{"formula": "YSi2", "sg": "P6/mmm", "xc": "rVV10", "enthalpy of formation [eV/atom]": -0.42}
{"formula": "EuVO4", "sg": "I41/amd", "xc": "rev-vdW-DF2", "enthalpy of formation [eV/atom]": -2.89}